Calculated properties

At the scalar-relativistic MP2 level, a pair of neutral Os atoms in vacuum (lowest electronic state found, head-on collision, vs. center-of-mass energy) (remark: not checked against measurements; lacks spin-orbit coupling, which matters here) shows a distance of closest approach (at 100 eV) of 1.208 Å.
According to scalar-relativistic ωB97M-V, a single gas-phase pair of neutral Si and Ti atoms (lowest electronic state found, head-on collision, vs. center-of-mass energy) (remark: not checked against measurements) has a distance of closest approach (at 1000 eV) of 0.4374 Å and a distance of closest approach (at 3000 eV) of 0.2839 Å.
According to scalar-relativistic PBE0, a single gas-phase pair of neutral Zr and Sb atoms (lowest electronic state found, head-on collision, vs. center-of-mass energy) (remark: not checked against measurements) has a distance of closest approach (at 1000 eV) of 0.701 Å and a distance of closest approach (at 3000 eV) of 0.4965 Å.
At the scalar-relativistic LDA level, a single gas-phase pair of neutral Ne and La atoms (lowest electronic state found, head-on collision, vs. center-of-mass energy) (remark: not checked against measurements) shows a distance of closest approach (at 1 eV) of 2.071 Å, a distance of closest approach (at 3 eV) of 1.830 Å, a distance of closest approach (at 10 eV) of 1.544 Å, a distance of closest approach (at 30 eV) of 1.255 Å, a distance of closest approach (at 100 eV) of 0.964 Å and a distance of closest approach (at 300 eV) of 0.741 Å.
According to scalar-relativistic MP2, a single gas-phase pair of neutral Be and Ba atoms (lowest electronic state found, head-on collision, vs. center-of-mass energy) (remark: not checked against measurements; less sure, as one determinant describes the pair poorly) has a distance of closest approach (at 3 eV) of 2.028 Å and a distance of closest approach (at 10 eV) of 1.523 Å.
At the scalar-relativistic r2SCAN level, an isolated pair of neutral Ca and Cr atoms (lowest electronic state found, head-on collision, by centre-of-mass energy) (remark: not checked against measurements) shows a distance of closest approach (at 1000 eV) of 0.4889 Å and a distance of closest approach (at 3000 eV) of 0.3273 Å.
According to scalar-relativistic PBE0, an isolated pair of neutral Si and Re atoms (lowest electronic state found, head-on collision, by centre-of-mass energy) (remark: not checked against measurements) has a distance of closest approach (at 300 eV) of 0.798 Å, a distance of closest approach (at 1000 eV) of 0.565 Å and a distance of closest approach (at 3000 eV) of 0.3955 Å.
According to scalar-relativistic r2SCAN, a single gas-phase pair of neutral H and Co atoms (lowest electronic state found, head-on collision, vs. center-of-mass energy) (remark: not checked against measurements) has a distance of closest approach (at 300 eV) of 0.2818 Å, a distance of closest approach (at 1000 eV) of 0.1547 Å and a distance of closest approach (at 3000 eV) of 0.0766 Å.
At the scalar-relativistic r2SCAN level, a single gas-phase pair of neutral Na and Pt atoms (lowest electronic state found, head-on collision, vs. center-of-mass energy) (remark: not checked against measurements; lacks spin-orbit coupling, which matters here) shows a distance of closest approach (at 1 eV) of 1.821 Å, a distance of closest approach (at 3 eV) of 1.696 Å, a distance of closest approach (at 10 eV) of 1.483 Å, a distance of closest approach (at 30 eV) of 1.257 Å and a distance of closest approach (at 100 eV) of 0.997 Å.
According to scalar-relativistic LDA, a single gas-phase pair of neutral Rb and Y atoms (lowest electronic state found, head-on collision, vs. center-of-mass energy) (remark: not checked against measurements) has a distance of closest approach (at 1000 eV) of 0.634 Å and a distance of closest approach (at 3000 eV) of 0.4544 Å.
According to scalar-relativistic PBE0, a single gas-phase pair of neutral As and Br atoms (lowest electronic state found, head-on collision, vs. center-of-mass energy) (remark: not checked against measurements) has a distance of closest approach (at 1 eV) of 1.793 Å, a distance of closest approach (at 3 eV) of 1.716 Å, a distance of closest approach (at 10 eV) of 1.559 Å, a distance of closest approach (at 30 eV) of 1.348 Å, a distance of closest approach (at 100 eV) of 1.070 Å and a distance of closest approach (at 300 eV) of 0.824 Å.
At the scalar-relativistic LDA level, a single gas-phase pair of neutral Sn and Ir atoms (lowest electronic state found, head-on collision, vs. center-of-mass energy) (remark: not checked against measurements) shows a distance of closest approach (at 300 eV) of 0.998 Å, a distance of closest approach (at 1000 eV) of 0.751 Å and a distance of closest approach (at 3000 eV) of 0.554 Å.
At the scalar-relativistic MP2 level, an isolated pair of neutral Br and Os atoms (lowest electronic state found, head-on collision, by centre-of-mass energy) (remark: not checked against measurements; lacks spin-orbit coupling, which matters here) shows a distance of closest approach (at 1 eV) of 1.825 Å, a distance of closest approach (at 3 eV) of 1.754 Å, a distance of closest approach (at 10 eV) of 1.611 Å, a distance of closest approach (at 30 eV) of 1.412 Å and a distance of closest approach (at 100 eV) of 1.162 Å.
At the scalar-relativistic LDA level, a single gas-phase pair of neutral Y and Mo atoms (lowest electronic state found, head-on collision, vs. center-of-mass energy) (remark: not checked against measurements) shows a distance of closest approach (at 1000 eV) of 0.655 Å and a distance of closest approach (at 3000 eV) of 0.4674 Å.
According to scalar-relativistic ωB97M-V, a single gas-phase pair of neutral Ca and Zn atoms (lowest electronic state found, head-on collision, vs. center-of-mass energy) (remark: not checked against measurements) has a distance of closest approach (at 1 eV) of 2.539 Å, a distance of closest approach (at 3 eV) of 2.125 Å, a distance of closest approach (at 10 eV) of 1.623 Å, a distance of closest approach (at 30 eV) of 1.275 Å, a distance of closest approach (at 100 eV) of 0.969 Å and a distance of closest approach (at 300 eV) of 0.722 Å.
According to scalar-relativistic MP2, an isolated pair of neutral P and Bi atoms (lowest electronic state found, head-on collision, by centre-of-mass energy) (remark: not checked against measurements) has a distance of closest approach (at 300 eV) of 0.853 Å and a distance of closest approach (at 1000 eV) of 0.609 Å.